aluminum nitride, pair made of H in an interstitial position and a substitutional Zn impurity at the Al site by PBE0 => transition level above valence band (+1/0) 0.45 eV, transition level above valence band (0/-2) 4.46 eV